We ran harmonic transition-state theory on RPBE//rev-vdW-DF2 on AlHBr* → AlBr* + H* on Mo(110) and found that its log10 of the reverse rate constant in s⁻¹ at 300 °C, per site at unit coverages is 8.4.

When the surface reaction AlH3* + CuI* ⟶ AlH3I* + Cu* on the Al-terminated (001) slab of θ-phase CuAl2 is calculated with harmonic transition-state theory on r2SCAN+rVV10//rev-vdW-DF2 (remark: the same calculation in rev-vdW-DF2 missed its lab check on barriers; the surface itself rearranges), the log10 of the reverse rate constant in s⁻¹ at 300 °C, per site at unit coverages is 6.1.

We ran harmonic transition-state theory on RPBE//rev-vdW-DF2 on the surface reaction Al(Me-amd)I(ads) → Al(Me-amd)(ads) + I(ads) on CoAl(110) with mixed Al/Co termination (Me-amd: N,N'-dimethylacetamidinate) and found that its log10 of the reverse rate constant in s⁻¹ at 300 °C, per site at unit coverages is 9.7.

We ran harmonic transition-state theory on optB88-vdW//rev-vdW-DF2 on the reaction SiH3SiH2SiH2* → SiH2SiH2* + SiH3* on Si-terminated NbSi2(10-12) (remark: the same calculation in rev-vdW-DF2 missed its lab check on barriers; an adsorbate has partly split) and found that its log10 of the reverse rate constant in s⁻¹ at 300 °C, per site at unit coverages is 2.6.

When the reaction Ru(dmbd)(CO)3* + O* → Ru(CO)3* + CH3C(CH2)C(CH2)(CH3)O* on Ru(10-11) (dmbd: 2,3-dimethylbutadiene) is calculated with harmonic transition-state theory on rev-vdW-DF2 (remark: this method missed its lab check on barriers; a ligand is bound by another atom than usual; a much lower path may exist), the log10 of the reverse rate constant in s⁻¹ at 300 °C, per site at unit coverages is 1.2.

We ran harmonic transition-state theory on rev-vdW-DF2 on cyclo[CH(SiI2)CHCHCHCH](ads) → Cp(ads) + SiI2(ads) on the Si-terminated (111) surface of C54-TiSi2 (remark: this method missed its lab check on barriers; the surface itself rearranges) and found that its log10 of the reverse rate constant in s⁻¹ at 300 °C, per site at unit coverages is 8.8.

We ran harmonic transition-state theory on r2SCAN+rVV10//rev-vdW-DF2 on Ir(C2H4)(CO)3(ads) → Ir(CO)3(ads) + C2H4(ads) on Ir(111) (remark: the same calculation in rev-vdW-DF2 missed its lab check on barriers; an earlier saddle may be higher) and found that its log10 of the reverse rate constant in s⁻¹ at 300 °C, per site at unit coverages is 4.9.

We ran harmonic transition-state theory on rev-vdW-DF2 on the reaction SiI3OC(CH3)(CHC(CH3)(O))* → SiI2OC(CH3)(CHC(CH3)(O))* + I* on Si-terminated CoSi2(111) (remark: this method missed its lab check on barriers) and found that its log10 of the reverse rate constant in s⁻¹ at 300 °C, per site at unit coverages is -5.0 and its log10 of the reactive sticking coefficient at 300 °C is 0.0.